Computed values

Calculations on Ba1 I1 Se1 (Immm) with PBEsol yield a volume of 39.2 Å³/atom.

Calculations on Ag1 Sb1 Sn2 (P4/mmm) with HSE06 yield a volume of 24.7 Å³/atom.

With PBEsol, we obtain for Nb1 Zn6 Zr1 (P4/mmm) a volume of 15.3 Å³/atom.

Calculations on Hf2 O9 Pb1 Sr3 (P-3m1) with LDA yield a volume of 13.8 Å³/atom.

With r2SCAN, we obtain for In3 S1 (R-3m) a volume of 25.2 Å³/atom.

Calculations on Co2 Cu1 Mn1 N1 (P4/mmm) with LDA (remark: doubtful) yield a volume of 9.7 Å³/atom.

Calculations on Bi1 Ca1 Sn2 (P4/mmm) with SOGGA yield a volume of 26.9 Å³/atom.

Calculations on InGaAl2P4 (P-4m2) with SCAN yield a volume of 21.6 Å³/atom.

With HSE06, we obtain for RhCuTe4 (P2/m) a volume of 25.5 Å³/atom.

With LDA, we obtain for Nb3 V1 W2 (P4/mmm) a volume of 15.7 Å³/atom.

With WC, we obtain for SnGe (F-43m) (at 0.5 GPa) a volume of 28.3 Å³/atom.

With PBEsol, we obtain for Au1 Pt2 Zn1 (I-4m2) (under biaxial strain of -2% in the (001) plane) a volume of 15.0 Å³/atom.

With r2SCAN, we obtain for MgCdO2 (R3m) a volume of 14.0 Å³/atom.

With r2SCAN+D3(BJ), we obtain for Nb6 Ti1 Zr2 (Fmmm) (at 3 GPa) a volume of 18.3 Å³/atom.

Calculations on Ge1 Si1 (Pmma) with PET-MAD-S 1.6 (machine-learned potential) yield a volume of 21.4 Å³/atom.

Calculations on Cu4Cd2SiGeS8 (Pm) with PET-OMat-S (machine-learned potential) yield a volume of 19.9 Å³/atom.

Calculations on Ag1 Cu4 Sn1 (F-43m) with TM yield a volume of 13.8 Å³/atom.

With r2SCAN, we obtain for Au1 O5 P1 Zr1 (C2/c) a volume of 13.9 Å³/atom.

Calculations on Sc2AuAl3 (R-3m) with r2SCAN yield a volume of 17.9 Å³/atom.

Calculations on Y10BC (C2/m) with PBEsol yield a volume of 27.3 Å³/atom.

Calculations on Cd1 Pb1 Se2 Te2 Zn2 (Cm) with r2SCAN (remark: doubtful: this method may have relaxed the cell to another structure than the given one) yield a volume of 29.3 Å³/atom.

With PBEsol, we obtain for Nb1 Rb1 Se3 (Cmc21) (under biaxial strain of +2% in the (001) plane) a volume of 28.4 Å³/atom.

Calculations on Sr2SnO4 (Cmce) (-2% biaxial strain in the (100) plane) with rigid-ion Morse (force field) (remark: doubtful) yield a volume of 14.6 Å³/atom.

Calculations on Al2 Mo1 O9 Sr3 (P-3m1) with r2SCAN+D3(BJ)-ATM yield a volume of 11.2 Å³/atom.